Simulation summary

## unpassivated silicon (100) in the p(2×2) tilted-dimer structure, C atom (bonded to O and Co, and to Si of the surface) of intact adsorbed Co(CO)3(NO), at a coverage of 0.85/nm²
r2SCAN on r2SCAN+rVV10 geometries results
Bader charge of C (ground state): 0.48 e

## elementary step *Al(CH$_{3}$)$_{2}$ + *MoOCl$_{4}$ → *Al(CH$_{3}$)$_{2}$Cl + *MoOCl$_{3}$ on the Mo(321) surface
r2SCAN+rVV10//rev-vdW-DF2 results
remark: this method puts whole depositions too far uphill
reaction energy (each species adsorbed separately): -1.09 eV

## a Si dangling bond (backed by two Si and one O) with added Cl near the interface of HfO2 on Si(001), 0.5 Å into the Si from interface 1, the upper (001) face of Si against HfO2
HISS results
remark: one site in one model; the site was built around H, so may be tight; a lower structure may be missing; the passivant also bonds to other atoms; not checked against measurements
binding energy (positive if bound) relative to a free Cl atom (charge 0 before and after): 3.87 eV
binding energy (positive if bound) relative to a free Cl atom (Fermi level at the VBM of Si): 3.44 eV
binding energy (positive if bound) relative to a free Cl atom (Fermi level at mid-gap of Si): 3.87 eV
binding energy (positive if bound) relative to a free Cl atom (Fermi level at the CBM of Si): 3.82 eV

## CCCC* on Al-terminated RuAl(100)
rev-vdW-DF2 results
net Bader charge on the adsorbate: -3.60 e
work function change on adsorption (one adsorbate per 1.07 nm²): 0.81 eV
highest harmonic wavenumber of the adsorbate: 1765 cm-1

## a-InGaZnO (In:Ga:Zn = 1:4:1), O atom (neighbours Ga at 1.85 Å (which has 4 O), Zn at 1.89 Å (4 O), In at 2.05 Å (5 O); 3.82 Å from the defect) at an O vacancy (charge +2; the missing O was bonded to 1 In and 2 Ga; nearest metals Ga at 1.7 Å, Ga at 2.1 Å, In at 2.8 Å, Zn at 3.0 Å and Ga at 3.4 Å)
HSE06 ΔSCF on r2SCAN geometries results
remark: not checked against measurements; a learned potential made the glass; without the cell's charged background, about 0.2 eV higher per unit of positive charge
core-level O 1s binding-energy shift (relative to its element's mean in the defect-free film): -0.68 eV

## wurtzite GaN doped with 16.7% Y on the cation sites, (0001) film with ε$_{xx}$ = ε$_{yy}$ = -2% in the film plane, one Ga$_{40}$Y$_{8}$N$_{48}$ SQS supercell, all dipoles reversed together via the layered hexagonal structure
GGA-PBEsol results
remark: not checked against measurements
switching barrier: 498.4 meV per formula unit
energy of the reversed state relative to the start, with the dopants left in place: 3.8 meV per formula unit

## wurtzite Al$_{0.75}$Sc$_{0.25}$N doped with 4.17% Y on the cation sites, no applied stress, one SQS realization with cell contents Al$_{34}$Sc$_{12}$Y$_{2}$N$_{48}$
HSE results
remark: not checked against measurements
lattice constant a: 3.251 Å
lattice constant c: 5.021 Å

## gaseous BBr3(NCMe), name: (acetonitrile)tribromoboron
r2SCAN-D4//ωB97X-D3(BJ) results
remark: not checked against measurements
vertical ionization energy: 8.68 eV
adiabatic ionization energy: 8.61 eV
vertical electron affinity: 0.16 eV
adiabatic electron affinity: 1.63 eV
anion vertical detachment energy: 3.22 eV

## the gas-phase protolysis Ru(C2H5)Cp(CO)2 + CH3OH → Ru(CH3O)Cp(CO)2 + C2H6
transition-state theory with Eckart tunneling on ωB97M-V//ωB97X-D3(BJ) results
remark: this method missed its lab check on rates
log10 of the rate constant in cm³ molecule⁻¹ s⁻¹ (100 °C, high-pressure limit): -44.2
log10 of the rate constant in cm³ molecule⁻¹ s⁻¹ (200 °C, high-pressure limit): -38.0
log10 of the rate constant in cm³ molecule⁻¹ s⁻¹ (300 °C, high-pressure limit): -33.9
log10 of the rate constant in cm³ molecule⁻¹ s⁻¹ (400 °C, high-pressure limit): -31.0

## amorphous Si4O5N2, one He atom, at one cell's lowest site, centred 2.94 Å from the nearest atom of the undisturbed glass, closest contact He to O 2.94 Å
PBE0-D3(BJ) on r2SCAN+rVV10 geometries results
remark: not checked against measurements; a learned potential made the glass
solution energy (from the free gas, negative if bound): -0.05 eV

## α-Al2O3 (R-3c), interstitial Cu, charge +2, spin 1/2, about Ci symmetry, nucleus: Cu with 6 O at 1.93 to 2.06 Å and 2 Al at 2.25 Å, part of the defect and with the most spin
HSE results
net spin on the atom (in its Voronoi cell): 0.704 electrons
net s spin on the atom (in its PAW sphere): 0.003 electrons
net p spin on the atom (in its PAW sphere): -0.005 electrons
net d spin on the atom (in its PAW sphere): 0.712 electrons

## the gas-phase reaction ZnMe(hfac) → ZnMe + hfac, hfac: hexafluoroacetylacetonato
PBE0-D3(BJ) results
remark: not checked against measurements
bond dissociation enthalpy at 298 K: 423.4 kJ/mol
reaction entropy at 298 K and 1 bar: 179 J/(mol K)

## amorphous Ta$_{2}$O$_{5}$ with 4.7 OH per 100 Å² of surface, reaction MoCl5 → MoCl4* + Cl* at a full inhibitor layer of acetic acid (bound by AcOH + OH* → C2H3O2* + H2O; 3.9 per nm²), simulation cell cross-section 1.27 nm²
optB88-vdW//r2SCAN+rVV10 results
remark: not checked against measurements; a lower path may exist; one patch of a glass that a learned potential made; the reference layer relaxed to a lower form; the slab has a lower form; the top may be a constrained point on the way into the layer
transition-state energy (relative to the separated reactants): -0.28 eV

## CH$_{3}$C(C)CH/Rh(111) adsorption system
rev-vdW-DF2 results
net Bader charge on the adsorbate: -0.43 e
work function change on adsorption (one adsorbate per 1.01 nm²): -0.65 eV
highest harmonic wavenumber of the adsorbate: 3029 cm-1

## Pb$_{2}$ZrTiO$_{6}$ (#160), Si$_{\mathrm{Pb}}$ defect, Wyckoff 3a site, 9-fold coordinated by O, mean neighbour distance 2.77 Å
DD-RSH-CAM results
highest stable charge: 2 e
lowest stable charge: 0.00 e

## Ba–Bi pair (neutral atoms, isolated), lowest electronic state found, relative to the separated-atom limit
scalar-relativistic Hartree-Fock results
remark: not checked against measurements
interaction energy (0.4 Å apart): 9653.4 eV
interaction energy (0.45 Å apart): 6816.6 eV
interaction energy (0.5 Å apart): 4973.3 eV
interaction energy (0.6 Å apart): 2771.2 eV
interaction energy (0.7 Å apart): 1627.9 eV
interaction energy (0.8 Å apart): 1009.3 eV

## HfO$_{2}$ (Pca2₁), (001) thin film, +1% biaxial misfit strain, collective polarization reversal with O²⁻ moving across the cation layers, via space group Pbcm
DFT-LDA results
remark: the same calculation in r2SCAN+rVV10 missed its lab check; real films switch at far lower fields
intrinsic coercive field from the path's steepest slope (forward): 17.7 MV/cm
intrinsic coercive field from the path's steepest slope (backward): 17.6 MV/cm

## bare (101) surface of anatase TiO$_{2}$, ordered monolayer of the thiol C2H6S (R-SH → RS* + H*, R = ethyl, H* on a surface anion), 2.58 molecules per square nanometre, with 1 in the computational cell
rev-vdW-DF2 results
remark: protons moved, so the layer isn't quite the equation's product
mean number of bonds to the surface: 1 per molecule
bond length from the molecule's S to the surface's Ti: 2.74 Å

## O-site Cl dopant in amorphous InGaZnO (In/Ga/Zn = 5/1/3), original local environment of the O site: 2 Zn at 1.99 and 2.12 Å, 2 In at 2.08 and 2.19 Å
HSE06 (relaxed in HSE06) results
remark: a learned potential made the glass; not checked against measurements; one site in one model; may include the glass's own relaxation; includes a lasting rearrangement of the glass
transition level below conduction band (+1/-1): -1.17 eV

## wurtzite-type GaN(0001) capacitor with Hf-terminated HfN(111) electrodes at zero bias, monodomain film 8 cation layers thick, rock-salt-type HfN strained into registry with it
LDA on r2SCAN+rVV10 geometries results
remark: the same calculation in r2SCAN+rVV10 missed its lab check; an interface reacted; a band edge is near the Fermi level in r2SCAN+rVV10, so carriers may spill into the film; includes any change in the interface's bonding
change in the electron barrier on polarization switching (pointing away from the electrode minus toward it): 1.13 eV

## monoclinic ZrO2 (P21/c), interstitial H, charge 0, spin 1/2, about C1 symmetry, nucleus: Zr with 7 O at 2.13 to 2.26 Å and 1 H at 2.36 Å, with the most spin
DD-PBE0 on HSE06 geometries results
remark: hardly checked against measurements for such a metal; this charge is never the stable one; much of the isotropic part may be the PAW potential's error; the isotropic part is numerically unsure by about 3 MHz; the orbital term is left out, and may be large; the isotropic part lacks core polarization
isotropic ⁹¹Zr hyperfine coupling a: 58.3 MHz

## wurtzite CoO(0001) with 5.7 bridging OH per nm² (a model of cobalt's native oxide), carrying the product of MoCl5 → MoCl4* + Cl*, H2 adsorbed, 1.40 nm² cell
r2SCAN+rVV10 results
remark: the precursor's own reaction is doubtful
shortest distance from the molecule's H to the surface's Mo: 2.28 Å
net Bader charge of the adsorbed molecule: 0.01 e

## amorphous gallium zinc oxide with an atomic Ga:Zn ratio of 1:5, O atom (bonded to 1 Ga and 2 Zn; 3.55 Å from the defect) at an O vacancy holding two H (charge 0; as two H on metals; the missing O was bonded to 2 Ga and 1 Zn; nearest metals Ga at 1.7 Å, Zn at 1.9 Å, Ga at 2.9 Å, Zn at 3.4 Å and Zn at 3.6 Å)
r²SCAN results
remark: such values missed their lab check; a learned potential made the glass; includes a lasting rearrangement of the glass
quadrupole coupling C_Q of ¹⁷O: 4.19 MHz
field-gradient asymmetry η: 0.68

## 6-coordinate surface site on α-AlF$_{3}$(01$\bar{1}$2), reaction Al(dmae)* + F* + Hdmae(g) → Al(dmae)2* + HF(g) (dmae = 2-dimethylaminoethoxide) at a top Al atom (originally bonded to 6 F), 1.92 nm^2 surface supercell
rev-vdW-DF2//r2SCAN+rVV10 results
remark: not checked against measurements; crowded by its periodic images
reaction energy of the ligand's uptake: -0.16 eV